[r2SCAN shifted to the HSE06 gap] CdHfSiO5 (C2/c, No. 15): refractive index at long wavelengths = 1.85, electronic permittivity = 3.42, refractive index at 589 nm = 1.88, birefringence at long wavelengths = 0.046, birefringence at 589 nm = 0.048, Abbe number = 45
[r2SCAN shifted to the HSE06 gap] Ca2LaRuO6 (P-1, No. 2): refractive index at long wavelengths = 2.20, electronic permittivity = 4.82, refractive index at 589 nm = 2.31, birefringence at long wavelengths = 0.059, birefringence at 589 nm = 0.078, onset of direct absorption at 1 per μm = 2.94 eV
[r2SCAN+U shifted to the HSE06 gap] AcCo4O8 (C2/m, No. 12): refractive index at long wavelengths = 2.29, electronic permittivity = 5.24, refractive index at 589 nm = 2.46, birefringence at long wavelengths = 0.296, birefringence at 589 nm = 0.434, onset of direct absorption at 1 per μm = 2.60 eV
[r2SCAN+U shifted to the HSE06 gap] Ca2Mo3O8 (P-1): refractive index at long wavelengths = 2.17, electronic permittivity = 4.71, refractive index at 589 nm = 2.34, birefringence at long wavelengths = 0.270, birefringence at 589 nm = 0.553, onset of direct absorption at 1 per μm = 1.94 eV
[r2SCAN+rVV10 shifted to the HSE06 gap] Fr2Se3 (Cmc2_1, No. 36): refractive index at long wavelengths = 2.23, electronic permittivity = 4.95, refractive index at 589 nm = 2.48, birefringence at long wavelengths = 0.449, birefringence at 589 nm = 0.840, onset of direct absorption at 1 per μm = 1.78 eV
[r2SCAN+U+rVV10 shifted to the HSE06 gap] Mn2GeCl6 (C2/m, No. 12): refractive index at long wavelengths = 1.99, electronic permittivity = 3.97, refractive index at 589 nm = 2.06, birefringence at long wavelengths = 0.086, birefringence at 589 nm = 0.107, Abbe number = 20
[r2SCAN shifted to the HSE06 gap] Mg2ScSbO6 (R3, No. 146): refractive index at long wavelengths = 1.86, electronic permittivity = 3.46, refractive index at 589 nm = 1.89, birefringence at long wavelengths = 0.024, birefringence at 589 nm = 0.025, Abbe number = 44
[r2SCAN+U shifted to the HSE06 gap] NiCoFeF6 (P4_2nm, No. 102): refractive index at long wavelengths = 1.55, electronic permittivity = 2.41, refractive index at 589 nm = 1.57, birefringence at long wavelengths = 0.018, birefringence at 589 nm = 0.019, Abbe number = 58
[r2SCAN+rVV10 shifted to the HSE06 gap] Tm2Te3 (Fddd, No. 70): refractive index at long wavelengths = 2.91, electronic permittivity = 8.47, refractive index at 589 nm = 3.58, birefringence at long wavelengths = 0.009, birefringence at 589 nm = 0.072, onset of direct absorption at 1 per μm = 2.08 eV
[r2SCAN+rVV10 shifted to the HSE06 gap] RbPuTeBr2 (Cmcm, No. 63): refractive index at long wavelengths = 2.33, electronic permittivity = 5.43, refractive index at 589 nm = 2.13, birefringence at long wavelengths = 0.555, birefringence at 589 nm = 0.184, onset of direct absorption at 1 per μm = 1.19 eV
[r2SCAN shifted to the HSE06 gap] Na2AgHgF8 (P-1): refractive index at long wavelengths = 1.73, electronic permittivity = 3.00, refractive index at 589 nm = 1.81, birefringence at long wavelengths = 0.446, birefringence at 589 nm = 0.537, onset of direct absorption at 1 per μm = 2.94 eV
[r2SCAN+rVV10 shifted to the HSE06 gap] PrTbO2Br2 (P4mm, No. 99): refractive index at long wavelengths = 2.04, electronic permittivity = 4.16, refractive index at 589 nm = 2.08, birefringence at long wavelengths = 0.072, birefringence at 589 nm = 0.075, Abbe number = 35